Simulation summary

* Pt2Sn3(10-11) surface in No. 167, thickness t = 11.1 Å: HSE06 electron work function 4.38 eV
* SrPd4Ag in No. 216: HSE06 Voigt-Reuss-Hill Poisson ratio ν_VRH 0.363
* Ti6ZnAs2(10-10) surface in No. 189, thickness t = 17.8 Å: LDA (remark: doubtful: it includes the strain energy of another functional's geometry) surface energy 2.19 J m⁻²
* Li5RuO4 in No. 12: PBEsol total magnetic moment per atom 0.30 Bohr magnetons per atom